* FeNiO3 (No. 148): DFT-PBE density of electronic states g(E) within roughly 0.2 eV on either side of the Fermi level 0.619 states/eV per atom, largest on-site spin moment 1.319 Bohr magnetons